Simulation summary

Within PET-MAD-S 1.6 (machine-learned potential), BaPt$_5$ (space group P6/mmm) (+1% biaxial strain in the (11-20) plane) is found to have an elastic strain energy of 3.171 meV atom⁻¹ and a mean in-plane normal stress in the tension-positive convention of 2.628 GPa.
Within PET-OMAD-S (machine-learned potential), MgBi (space group P-6m2) (+2% biaxial strain in the (0001) plane, other dimensions held) is found to have an elastic strain energy of 5.344 meV atom⁻¹ and a mean in-plane normal stress in the tension-positive convention of 1.484 GPa.
Within PET-MAD-S 1.6 (machine-learned potential), CoNiGeSi (space group Pmc2$_1$) (+3% uniaxial strain along [100], other dimensions held) is found to have an elastic strain energy of 6.371 meV atom⁻¹ and a stress along the uniaxial loading direction (positive for tension) of 5.400 GPa.
Ge$_2$SiN$_4$ (space group Pm) (+1% uniaxial strain along [010]) was studied in PET-OMAD-S (machine-learned potential), where its elastic strain energy equals 1.324 meV atom⁻¹ and its stress along the uniaxial loading direction (positive for tension) equals 3.681 GPa.